DFT results

r²SCAN+D4 gives Al2Ga3N5 (R3m) a hole conductivity effective mass (directional harmonic mean) of 0.584 mₑ. HSE06@PBE predicts that an atomically thin sheet of InBiSe3 (remark: doubtful) has an E_vac − E_CBM of 4.85 eV. PBE predicts that HgP2 (P21/c) has a mean atomic volume of 24.0 A^3/atom. PBE+D3(BJ) predicts that Mo2WTaSe8 (Pmm2) (under biaxial strain of +3% in the (010) plane, other dimensions fixed) (remark: doubtful) has a density of states N(E) averaged over approximately EF ± 0.4 eV of 0.261 states/eV per atom. PET-OMat-S (machine-learned potential) gives Pd3Pt3GeSi2 (P-62m) a mean atomic volume of 15.2 A^3/atom. PBE+D2 predicts that Nb2O5 (I4/mmm) (remark: doubtful: it includes the strain energy of another functional's geometry) has a formation enthalpy of -2.50 eV/atom. Experimentally, Nb2O5 (phase not stated) has a formation enthalpy of -463.2 kcal/mol (298 K). r²SCAN+rVV10 gives a sheet of VSeTe (+1% uniaxial strain along a shortest lattice vector) an ionization potential (IP) of 5.56 eV. r2SCAN predicts that Mg2CdZnO4 (C2/m) has a theoretical min. direct gap of 2.927 eV.